We ran PBE+D3(BJ) on a freestanding sheet of S2 Se2 Sn1 Zr1 in Pm (2-layer-thick film) (remark: doubtful) and found that its workfunction is 6.0 eV.